First-principles data

SrTiO3(110) with a rhombohedral CuAlO2(01-12) overlayer
functional: r2SCAN+rVV10 with HSE06 band edges
valence offset (film less substrate): 1.97 eV
conduction offset (film less substrate): 2.13 eV

NaBiO3(0001) on a hexagonal MoTe2(0001) substrate
functional: r2SCAN+rVV10
work of separation: 0.255 J/m²
shortest distance across: 2.99 Å
interface dipole: -0.832 eV

Zn(0001) on HfSiO4(101) (zircon structure)
functional: r2SCAN+rVV10
remark: this method failed a lab check: a work of adhesion's change between two substrates
work of separation: 0.880 J/m²
work of adhesion (at most twice the metal's surface energy): 0.875 J/m²

TiO2(110) [P42/mnm] with a zinc-blende BN(110) overlayer
functional: r2SCAN+rVV10 with HSE06 band edges
valence offset (film less substrate): 0.810 eV
conduction offset (film less substrate): 3.23 eV